Calculated properties

zinc blende AlN with Ca on 4.17% of the cation sites and O on 4.17% of the anion sites (stress-free, one quasi-random Al46Ca2N46O2 cell) was studied in HSE06 on r²SCAN+rVV10 geometries (remark: not checked against measurements), where its energy relative to the wurtzite phase equals 60.2 meV per formula unit.